Compound  System  Functional  Bader charge of Zr (ground state) [e]
A-La2O3  defect pair of a Zr substitutional on La and the O self-interstitial, charge -1, atom: Zr with 5 O at 1.94 to 2.24 Å, part of the defect  r2SCAN  2.53